Simulation summary

PBEsol ΔSCF on r2SCAN+rVV10 geometries run on silanol-terminated SiO2 (α-cristobalite, (101) face) with 4.9 single ≡Si–OH sites per nm², Hf atom (in C9H17HfN2O3; bonded to 2 N and 5 C, and to O of the surface) of the adsorbed product of the step O-Hf(C5H5)(NMe2)2* + O3 → O-Hf(C5H5)(NMe2)(NMeCH2-OOOH)* (earlier: HfCp(NMe2)3 binds at O-H and loses NMe2 as HNMe2), surface concentration Γ = 0.61 nm⁻² (remark: its lab check passed, but had no case like this; its calibration, in a metal, may not carry over; the product may have lower forms; less sure for a transition metal in a compound) finished: BE(Hf 4f7/2) relative to E_vac of the surface prior to adsorption (single-line experimental calibration) = 21.32 eV
LAK on r2SCAN geometries run on amorphous InGaO_x (In/Ga = 3/1), O atom (bonded to 1 In and 2 Ga; 2.99 Å from the defect) at an O vacancy (charge 0; the missing O was bonded to 2 In and 1 Ga; nearest metals Ga at 1.6 Å, In at 2.0 Å, In at 2.6 Å, In at 2.9 Å and In at 3.7 Å) (remark: such values missed their lab check; a learned potential made the glass) finished: ¹⁷O NMR quadrupolar coupling parameter C_Q = 4.51 MHz
CCSD(T)//ωB97X-D3(BJ) run on gaseous ZnMe(CF3), name: methyl(trifluoromethyl)zinc (remark: not checked against measurements) finished: adiabatic ionization energy = 9.84 eV, AEA = 0.13 eV, E(neutral) − E(anion) at the anion's equilibrium geometry = 1.16 eV
HSE run on (La, W) co-doped monoclinic ZrO2 (P21/c) with 6.25% La and 3.12% W on the cation sites, stress-free, Zr29La2WO64 SQS supercell, one configuration (remark: not checked against measurements) finished: minimum pseudocubic lattice parameter = 5.191 angstrom, length of the middle pseudocubic axis = 5.199 angstrom, longest pseudocubic lattice constant = 5.396 angstrom
RPBE on rescaled r2SCAN geometries run on cubic Ni3Si (trinickel silicide) (Pm-3m, #221), F interstitial defect, ground-state configuration, F adjacent to 1 Si and 3 Ni, for HF reacting to give dissolved F and free H2 (remark: not checked against measurements) finished: E_sol (no ZPE) = 4.60 eV, impurity solution energy after r2SCAN zero-point correction = 4.57 eV
r2SCAN+rVV10//rev-vdW-DF2 run on the reaction HF* → F* + H* on Al-terminated Al3Ta(110) (remark: the same calculation in rev-vdW-DF2 missed its lab check) finished: activation energy from the adsorbed reactant = 0.08 eV, apparent activation energy relative to the gas-phase reactant = -0.23 eV
HSE run on wurtzite ZnO (P63mc), P on Zn's site, in its lowest form at each charge (remark: not checked against measurements) finished: lowest principal value of the force dipole tensor at defect charge q = +3, Fermi level at the top of the valence band (positive when it dilates the crystal) = 8.3 eV, intermediate principal value of the force dipole tensor (elastic dipole, positive for dilation of the crystal) in the +3 charge state, E_F at the valence band top = 11.6 eV, elastic dipole tensor, max. principal value (q = +3, E_F at VBM, > 0 for expansion) = 11.6 eV
r²SCAN run on hexagonal Ru (ruthenium) (P63/mmc, #194), germanium on a ruthenium site at an I1-type (0001) stacking fault (remark: not checked against measurements; the reference site may not be converged) finished: E_seg at the site nearest the fault plane, negative for binding = -0.323 eV
transition-state theory on r2SCAN+rVV10 run on hydrogenated amorphous silicon carbide (SiC:H) with 42% H (modelled as Si40C44H60), reaction Si-Si + NH3 → Si-NH2 + H-Si of one molecule with one Si-Si bond, at one 2.31 Å bond picked as typical, with the attacked Si bonded to 1 H, 2 C and 1 Si, and the leaving Si to 2 C and 2 Si at angles of 103°, 113° and 114° to the bond (remark: not checked against measurements; the glass is a bond-switching model; other bonds change too; may be several orders of magnitude too high; no tunnelling or back reaction) finished: decadic logarithm of the rate coefficient in s⁻¹ for a molecule in the site neighbouring the bond at 25 °C = -36.2, log10 of the number of reactions per bond per second at 25 °C when equilibrated with the gas at 1 bar = -43.0
scalar-relativistic r2SCAN run on pair of neutral Ne and In atoms in vacuum, unrestricted formalism, lowest electronic state obtained finished: twice the total spin projection (2S_z) at 3 Å = 1
ωB97M-V//ωB97X-D3(BJ) run on gas-phase dissociative electron attachment e⁻ + MoO(acac) → MoO⁻ + acac, acac: acetylacetonato (remark: not checked against measurements; a ground state's spin is unsure) finished: thermodynamic threshold energy at 0 K = 3.92 eV
r2SCAN+rVV10 on rev-vdW-DF2 geometries run on bare anatase TiO2(101), ordered monolayer of the thiol C11H24OS (R-SH → RS* + H*, R = 11-hydroxyundecyl, H* on a surface anion), 2.58 molecules per nm², 1 per cell (remark: this kind of calculation missed its lab check; such changes were mostly too negative; protons moved, so the layer isn't quite the equation's product) finished: change in work function after coating, taken as the vacuum-level step with band bending neglected = -1.67 eV
r2SCAN+rVV10 run on perovskite compound SrHfO3, (110) epilayer, +2% equibiaxial strain, Pnma (remark: not checked against measurements) finished: average distance from Sr to its bonded neighbors = 2.715 angstrom, shortest nearest-neighbour bond length at Sr sites = 2.545 angstrom, effective coordination number of Sr = 8.4, Δr_max(Sr) from the ideal site = 0.19 angstrom, average distance from Hf to its bonded neighbors = 2.092 angstrom, shortest nearest-neighbour bond length at Hf sites = 2.080 angstrom
transition-state theory on optB88-vdW//r2SCAN+rVV10 run on amorphous Si3N4 with 4.3 NH2 and 4.3 NH per nm², carrying the product of Mo(C6H6)2 → Mo(C6H6)* + C6H6, reaction Mo(C6H6)* + H2 → Mo(H2)* + C6H6 (with the co-reactant's H-H bond parted), 1.16 nm² cell, gas at 10 Pa (remark: not checked against measurements; a higher saddle may lie on the way; a lower path may exist; a structure isn't fully relaxed; includes a rearrangement of the surface; its edge-sharing tetrahedra may be unusually reactive; its electronic state is in doubt; one patch of a glass that a learned potential made; the adsorbed molecule has a nearly broken bond; the adsorbed product is no minimum; the precursor's own reaction is doubtful; the products lie above the transition state; the saddle may be that of another motion; the slab has a lower form; with estimated vibrations) finished: log10(net TOF / s⁻¹) at 150 °C, without competing reactions = -21.3, log10(net TOF / s⁻¹) at 250 °C, without competing reactions = -16.8, log10(net TOF / s⁻¹) at 350 °C, without competing reactions = -13.7, log10(net TOF / s⁻¹) at 450 °C, without competing reactions = -11.5
ωB97X-D3(BJ) run on gas-phase protolysis Cu(Me-amd) + N2H4 → Cu(NH2NH) + HMe-amd, HMe-amd: N,N'-dimethylacetamidine, Me-amd: N,N'-dimethylacetamidinate finished: reaction entropy ΔS_r (298 K, 1 bar) = 17.8 J/(mol K), ΔZPE of reaction = 0.8 kJ mol⁻¹
scalar-relativistic r2SCAN run on pair of neutral N and Xe atoms in vacuum, unrestricted formalism, lowest electronic state obtained finished: ⟨S²⟩ value at R = 0.2 Å = 0.75, ⟨S²⟩ value at R = 0.25 Å = 0.75, ⟨S²⟩ value at R = 0.3 Å = 0.75, ⟨S²⟩ value at R = 0.35 Å = 0.75, ⟨S²⟩ value at R = 0.4 Å = 0.75, ⟨S²⟩ value at R = 0.45 Å = 0.75
harmonic transition-state theory on optB88-vdW//rev-vdW-DF2 run on surface reaction MoO(CH3)Cl3(ads) + H(ads) → MoOCl3(ads) + CH4(ads) on Mo(321) (remark: the same calculation in rev-vdW-DF2 missed its lab check on barriers; only an estimate, as no saddle converged; further bonds break past the saddle) finished: log10(k_f/s⁻¹) at 200 °C, per site at unit coverages = 4.8, log10(k_f/s⁻¹) at 300 °C, per site at unit coverages = 6.4, log10(k_f/s⁻¹) at 400 °C, per site at unit coverages = 7.5, log₁₀(k_−1/s⁻¹), reverse step, per site with θ = 1 for each reacting adsorbate, T = 300 °C = 4.0
transition-state theory on HSE06-D3(BJ)//r2SCAN+rVV10 run on native oxide of molybdenum, modeled as amorphous MoO3 with 4.1 OH per nm², reaction O-H* + Hf(OiPr)4 → O-Hf(OiPr)3* + iPrOH (Hf(OiPr)4 = tetraisopropoxohafnium), 1.46 nm² periodic slab, gas held at 10 Pa (remark: r2SCAN+rVV10 missed its lab check on sticking probabilities; an upper limit; no saddle was found; one patch of a glass that a learned potential made; with estimated vibrations) finished: log10 of the reactive uptake coefficient at 250 °C = 0.0
a mean-field microkinetic model on optB88-vdW//rev-vdW-DF2 (worse than guessing on published processes) run on thermal ALD of Al3Sc on Al/Sc-terminated Al3Sc(111) from Sc(MeCp)3, then AlCl3, then H2, doses: 10 Pa for 2 s then 100 Pa for 10 s then 100 Pa for 10 s, with 5 s purges (remark: this model missed its lab check; growth from the precursor alone may be false; the precursor already loosens a ligand as it lands; the model has no sink for the precursor's carbon, so any that stays limits growth; saturation is unsure, as dense layers rebuild the surface; no growth of Al3Sc, with solid ScCl3 favoured; that may be false, as this functional puts deposition too far uphill) finished: net growth per cycle (GPC) of Al at 100 °C = 0.00 atoms/nm², net growth per cycle (GPC) of Sc at 100 °C = 0.00 atoms/nm²
ωB97M-V//ωB97X-D3(BJ) run on the gas-phase dissociative ionization e⁻ + TiCp2Cl2 → TiCp2Cl⁺ + Cl + 2 e⁻ (remark: not checked against measurements) finished: thermodynamic threshold energy at 0 K = 9.86 eV
ωB97M-V//r2SCAN+rVV10 with a CCSD(T) cluster correction run on H-covered Si(001)-2×1, reaction SiH4(g) + H* → SiH3* + H2(g) (exchange with a surface group; the two bonds swap partners) at a surface Ge atom next to Ge, 2.36 nm² cell (remark: not checked against measurements) finished: precursor-state adsorption energy before reaction (negative = bound) = -0.26 eV, reaction energy with both reactants and products at infinite separation = -0.28 eV, E_rxn with the gaseous product still adsorbed, relative to the separated reactants = -0.31 eV, desorption energy of the gaseous product = 0.03 eV
HSE run on C (Fd-3m), N on C's site next to Si on C's site, in its lowest form at each charge finished: hydrostatic strain-induced shift in formation energy for charge state q = +1 at ΔV/V = -1.5%, with E_F at the valence band maximum = 367 meV, hydrostatic strain-induced shift in formation energy for charge state q = +1 at ΔV/V = +1.5%, with E_F at the valence band maximum = -358 meV, formation energy relative to the unstrained crystal at -2% biaxial strain in the (001) plane, most stable orientation, defect charge +1, Fermi energy at the valence band edge = 1001 meV, formation energy relative to the unstrained crystal at +2% biaxial strain in the (001) plane, most stable orientation, defect charge +1, Fermi energy at the valence band edge = -590 meV, formation energy at -1% strain under [110] uniaxial stress relative to the unstrained crystal, charge state +1, energetically most favourable orientation, Fermi level at the valence band maximum = 252 meV, formation energy at +1% strain under [110] uniaxial stress relative to the unstrained crystal, charge state +1, energetically most favourable orientation, Fermi level at the valence band maximum = -158 meV
HSE run on monoclinic zirconia (P21/c, #14), K interstitial defect (remark: a lower state may be missing; the carriers may be the host's own; this method missed its lab check on levels) finished: emission linewidth at 300 K for hole capture by the 0 charge state = 0.56 eV
transition-state theory with Eckart tunneling on PBE0-D3(BJ)//ωB97X-D3(BJ) run on gas-phase reaction Ti(N(CH3)2)4 + Si(OH)(NH2)3 → Ti(OSi(NH2)3)(N(CH3)2)3 + HN(CH3)2, second reactant: a molecular model of a silanol on nitride; surface modeled: silicon nitride (remark: not checked against measurements; overstated, as the saddle lies below the reactants) finished: log10(k_∞/cm³ molecule⁻¹ s⁻¹) at 100 °C = -14.5, log10(k_∞/cm³ molecule⁻¹ s⁻¹) at 200 °C = -15.0, log10(k_∞/cm³ molecule⁻¹ s⁻¹) at 300 °C = -15.3, log10(k_∞/cm³ molecule⁻¹ s⁻¹) at 400 °C = -15.5